Computed values

| Compound | Symmetry | Functional | Average volume per atom [A^3/atom] |
|---|---|---|---|
| LaYP2 | P4/mmm | LDA | 23.9 |